First-principles data

the reaction Mo(acac)3* + O* → Mo(CH3C(O)CC(CH3)O)(acac)2* + OH* on Mo(110) precovered with 6.8 O per nm² (1.75 nm² cell, acac: acetylacetonate) was studied in optB88-vdW//rev-vdW-DF2 (remark: the same calculation in rev-vdW-DF2 missed its lab check on clean surfaces' barriers; close to its periodic image, so may depend on the cell's size), where its activation barrier from reactants adsorbed at infinite separation equals 2.20 eV.
Within RPBE//rev-vdW-DF2, the reaction Ru(dmbd)(CO)3* + O* → Ru(CH3C(CH)C(CH2)CH3)(CO)3* + OH* on Ru(10-15) (dmbd: 2,3-dimethylbutadiene) (remark: the barrier may be far too high, as the path may not begin at the reactant's lowest pose) is found to have an activation barrier from reactants adsorbed at infinite separation of 1.68 eV.
Within optB88-vdW//rev-vdW-DF2, the reaction Ir(CH2CHCHCH2)(Cp)* + O* → Ir(CH2CHCHCH2)* + cyclo[CH(O)CHCHCHCH]* on Ir(100) (remark: the same calculation in rev-vdW-DF2 missed its lab check; the path may rise further; only an estimate, as no saddle converged) is found to have an activation barrier from reactants adsorbed at infinite separation of 0.33 eV.
c-[C(CH2)CHCHCHCH]* + O* → c-[C(CH)CHCHCHCH]* + OH* on Rh(100) was studied in r2SCAN+rVV10//rev-vdW-DF2 (remark: the same calculation in rev-vdW-DF2 missed its lab check), where its activation barrier from reactants adsorbed at infinite separation equals 1.50 eV.